* a single Sn adatom at an A step (with a square microfacet) of Pd(111): transition-state theory on RPBE with PBEsol's prefactor (remark: the same calculation in r2SCAN+rVV10 missed its lab check on barriers; the slab's magnetism may be an artefact) downhill hop rate across the step edge, per path, 25 °C 960 s⁻¹, downhill hop rate across the step edge, per path, 100 °C 69000 s⁻¹, downhill hop rate across the step edge, per path, 250 °C 8.9e+06 s⁻¹, downhill hop rate across the step edge, per path, 400 °C 1.3e+08 s⁻¹